Simulation summary

We ran DFT (PBE) on TaWMo₂ (Fm3̄m) (remark: doubtful: it includes the strain energy of another functional's geometry) and found that its ΔEf is -0.12 eV/atom.
We ran DFT (PBEsol) on BaPb₃Se₄ (Pm3̄m) and found that its mh* (harmonic average over directions) is 0.139 m0, its GH is 24.87 GPa, its E_VRH is 63.83 GPa, its mixing energy relative to BaSe and PbSe in the Fm3̄m structure is 26.50 meV per atom, its Poisson's ratio (Hill) is 0.283 and its isotropic aggregate VP is 3.337 km/s.